Calculated properties

We ran DFT-r2SCAN on Mn3Pd7Cu2 (Fmmm) and found that its plasma energy is 4.22 eV, its r.m.s. Fermi speed is 5.36 ×10⁵ m/s, its ρ0 × λ is 15.6 ×10⁻¹⁶ Ω m², its minimum plasma energy ħω_p is 3.93 eV, its largest intraband plasma frequency is 4.61 eV and its product of bulk resistivity and mean free path (ρ0λ) along the optimal axis is 13.4 ×10⁻¹⁶ Ω m².

When CePd2Ga3 (P6/mmm) is calculated with DFT-r2SCAN, the plasma energy is 4.29 eV, the r.m.s. Fermi speed is 4.79 ×10⁵ m/s, the ρ0 × λ is 14.8 ×10⁻¹⁶ Ω m², the minimum plasma energy ħω_p is 4.20 eV, the largest intraband plasma frequency is 4.47 eV and the product of bulk resistivity and mean free path (ρ0λ) along the optimal axis is 14.0 ×10⁻¹⁶ Ω m².

When Ti6In2C (Fm-3m) is calculated with DFT-r2SCAN, the plasma energy is 2.26 eV, the r.m.s. Fermi speed is 1.96 ×10⁵ m/s, the ρ0 × λ is 21.4 ×10⁻¹⁶ Ω m² and the degree of transport spin polarisation is -14 %.

When Ca2BiSb2 (P4/mbm) is calculated with r2SCAN+rVV10, the plasma energy is 3.07 eV, the r.m.s. Fermi speed is 4.25 ×10⁵ m/s, the ρ0 × λ is 27.2 ×10⁻¹⁶ Ω m², the minimum plasma energy ħω_p is 2.56 eV, the largest intraband plasma frequency is 3.89 eV and the product of bulk resistivity and mean free path (ρ0λ) along the optimal axis is 23.7 ×10⁻¹⁶ Ω m².

We ran DFT-r2SCAN on Zr5Pd (P4/mmm) and found that its plasma energy is 4.06 eV, its r.m.s. Fermi speed is 3.60 ×10⁵ m/s, its ρ0 × λ is 11.5 ×10⁻¹⁶ Ω m², its minimum plasma energy ħω_p is 2.83 eV, its largest intraband plasma frequency is 4.55 eV and its product of bulk resistivity and mean free path (ρ0λ) along the optimal axis is 9.31 ×10⁻¹⁶ Ω m².

When SrAuZn2Si (Imm2) is calculated with DFT-r2SCAN, the plasma energy is 5.40 eV, the r.m.s. Fermi speed is 8.34 ×10⁵ m/s, the ρ0 × λ is 14.6 ×10⁻¹⁶ Ω m², the minimum plasma energy ħω_p is 4.86 eV, the largest intraband plasma frequency is 6.07 eV and the product of bulk resistivity and mean free path (ρ0λ) along the optimal axis is 12.9 ×10⁻¹⁶ Ω m².

When TiAg2 (P6/mmm) is calculated with DFT-r2SCAN, the plasma energy is 4.78 eV, the r.m.s. Fermi speed is 4.47 ×10⁵ m/s, the ρ0 × λ is 9.91 ×10⁻¹⁶ Ω m², the minimum plasma energy ħω_p is 4.23 eV, the largest intraband plasma frequency is 5.72 eV and the product of bulk resistivity and mean free path (ρ0λ) along the optimal axis is 7.16 ×10⁻¹⁶ Ω m².

We ran DFT-r2SCAN on HfZrS (C2/m) and found that its plasma energy is 3.14 eV, its r.m.s. Fermi speed is 5.32 ×10⁵ m/s, its ρ0 × λ is 28.9 ×10⁻¹⁶ Ω m², its minimum plasma energy ħω_p is 2.65 eV, its largest intraband plasma frequency is 3.93 eV and its product of bulk resistivity and mean free path (ρ0λ) along the optimal axis is 20.7 ×10⁻¹⁶ Ω m².

When Au6Zn8Sn (R-3) is calculated with DFT-r2SCAN, the plasma energy is 5.14 eV, the r.m.s. Fermi speed is 8.53 ×10⁵ m/s, the ρ0 × λ is 17.1 ×10⁻¹⁶ Ω m², the minimum plasma energy ħω_p is 4.62 eV, the largest intraband plasma frequency is 5.38 eV and the product of bulk resistivity and mean free path (ρ0λ) along the optimal axis is 16.2 ×10⁻¹⁶ Ω m².

We ran DFT-r2SCAN on Ti3Ru4Ge (Pmmm) and found that its plasma energy is 2.37 eV, its r.m.s. Fermi speed is 4.68 ×10⁵ m/s, its ρ0 × λ is 43.0 ×10⁻¹⁶ Ω m², its minimum plasma energy ħω_p is 1.96 eV, its largest intraband plasma frequency is 2.93 eV and its product of bulk resistivity and mean free path (ρ0λ) along the optimal axis is 29.6 ×10⁻¹⁶ Ω m².

We ran DFT-r2SCAN on WMoSn (I4/mmm) and found that its plasma energy is 3.11 eV, its r.m.s. Fermi speed is 5.15 ×10⁵ m/s, its ρ0 × λ is 26.7 ×10⁻¹⁶ Ω m², its minimum plasma energy ħω_p is 1.08 eV, its largest intraband plasma frequency is 3.74 eV and its product of bulk resistivity and mean free path (ρ0λ) along the optimal axis is 18.6 ×10⁻¹⁶ Ω m².

We ran DFT-r2SCAN on NpFe4Al8 (I4/mmm) and found that its plasma energy is 2.43 eV, its r.m.s. Fermi speed is 2.75 ×10⁵ m/s, its ρ0 × λ is 24.4 ×10⁻¹⁶ Ω m², its minimum plasma energy ħω_p is 2.39 eV, its largest intraband plasma frequency is 2.45 eV and its product of bulk resistivity and mean free path (ρ0λ) along the optimal axis is 23.9 ×10⁻¹⁶ Ω m².

When Ni2CuBi4 (Cmcm) is calculated with r2SCAN+rVV10, the plasma energy is 3.64 eV, the r.m.s. Fermi speed is 5.64 ×10⁵ m/s, the ρ0 × λ is 23.1 ×10⁻¹⁶ Ω m², the minimum plasma energy ħω_p is 2.82 eV, the largest intraband plasma frequency is 4.74 eV and the product of bulk resistivity and mean free path (ρ0λ) along the optimal axis is 14.4 ×10⁻¹⁶ Ω m².

We ran DFT-r2SCAN on YNiCuSn2 (I-4m2) and found that its plasma energy is 5.22 eV, its r.m.s. Fermi speed is 7.35 ×10⁵ m/s, its ρ0 × λ is 13.7 ×10⁻¹⁶ Ω m², its minimum plasma energy ħω_p is 4.68 eV, its largest intraband plasma frequency is 6.15 eV and its product of bulk resistivity and mean free path (ρ0λ) along the optimal axis is 10.1 ×10⁻¹⁶ Ω m².

When LaYAgZn (F-43m) is calculated with DFT-r2SCAN, the plasma energy is 3.88 eV, the r.m.s. Fermi speed is 4.68 ×10⁵ m/s and the ρ0 × λ is 15.6 ×10⁻¹⁶ Ω m².

When SrRh2GeSi (P4/nmm) is calculated with DFT-r2SCAN, the plasma energy is 3.72 eV, the r.m.s. Fermi speed is 4.63 ×10⁵ m/s, the ρ0 × λ is 17.9 ×10⁻¹⁶ Ω m², the minimum plasma energy ħω_p is 1.84 eV, the largest intraband plasma frequency is 4.37 eV and the product of bulk resistivity and mean free path (ρ0λ) along the optimal axis is 13.1 ×10⁻¹⁶ Ω m².

We ran DFT-r2SCAN on Mg14ZnBi (Amm2) and found that its plasma energy is 4.66 eV, its r.m.s. Fermi speed is 7.20 ×10⁵ m/s, its ρ0 × λ is 17.2 ×10⁻¹⁶ Ω m², its minimum plasma energy ħω_p is 4.43 eV, its largest intraband plasma frequency is 4.82 eV and its product of bulk resistivity and mean free path (ρ0λ) along the optimal axis is 16.3 ×10⁻¹⁶ Ω m².

We ran r2SCAN+rVV10 on Na3Cr2ZrTe6 (C2/m) and found that its plasma energy is 1.07 eV, its r.m.s. Fermi speed is 1.66 ×10⁵ m/s, its ρ0 × λ is 77.8 ×10⁻¹⁶ Ω m², its minimum plasma energy ħω_p is 0.74 eV, its largest intraband plasma frequency is 1.22 eV and its product of bulk resistivity and mean free path (ρ0λ) along the optimal axis is 63.7 ×10⁻¹⁶ Ω m².

When RhPt3Cu2 (P4/mmm) is calculated with DFT-r2SCAN, the plasma energy is 6.23 eV, the r.m.s. Fermi speed is 5.13 ×10⁵ m/s, the ρ0 × λ is 7.58 ×10⁻¹⁶ Ω m², the minimum plasma energy ħω_p is 5.30 eV, the largest intraband plasma frequency is 6.64 eV and the product of bulk resistivity and mean free path (ρ0λ) along the optimal axis is 6.60 ×10⁻¹⁶ Ω m².

When Pd8SbAs2 (C2/m) is calculated with DFT-r2SCAN, the plasma energy is 4.21 eV, the r.m.s. Fermi speed is 5.47 ×10⁵ m/s, the ρ0 × λ is 15.7 ×10⁻¹⁶ Ω m², the minimum plasma energy ħω_p is 3.34 eV, the largest intraband plasma frequency is 4.69 eV and the product of bulk resistivity and mean free path (ρ0λ) along the optimal axis is 13.1 ×10⁻¹⁶ Ω m².

We ran DFT-r2SCAN on La8Ge5Si (I-4) and found that its plasma energy is 0.46 eV, its r.m.s. Fermi speed is 3.46 ×10⁵ m/s, its ρ0 × λ is 880 ×10⁻¹⁶ Ω m², its minimum plasma energy ħω_p is 0.45 eV, its largest intraband plasma frequency is 0.46 eV and its product of bulk resistivity and mean free path (ρ0λ) along the optimal axis is 857 ×10⁻¹⁶ Ω m².

We ran DFT-r2SCAN on V2CuZn (Pmma) and found that its plasma energy is 5.18 eV, its r.m.s. Fermi speed is 4.87 ×10⁵ m/s, its ρ0 × λ is 9.69 ×10⁻¹⁶ Ω m², its minimum plasma energy ħω_p is 4.21 eV, its largest intraband plasma frequency is 5.84 eV and its product of bulk resistivity and mean free path (ρ0λ) along the optimal axis is 7.40 ×10⁻¹⁶ Ω m².

We ran DFT-r2SCAN on ZrPdSi3 (P2/m) and found that its plasma energy is 3.22 eV, its r.m.s. Fermi speed is 5.42 ×10⁵ m/s, its ρ0 × λ is 27.2 ×10⁻¹⁶ Ω m², its minimum plasma energy ħω_p is 2.38 eV, its largest intraband plasma frequency is 3.70 eV and its product of bulk resistivity and mean free path (ρ0λ) along the optimal axis is 21.3 ×10⁻¹⁶ Ω m².

We ran DFT-r2SCAN on RuRh2Al3 (P4/mmm) and found that its plasma energy is 4.95 eV, its r.m.s. Fermi speed is 6.75 ×10⁵ m/s, its ρ0 × λ is 15.5 ×10⁻¹⁶ Ω m², its minimum plasma energy ħω_p is 4.51 eV, its largest intraband plasma frequency is 5.15 eV and its product of bulk resistivity and mean free path (ρ0λ) along the optimal axis is 14.1 ×10⁻¹⁶ Ω m².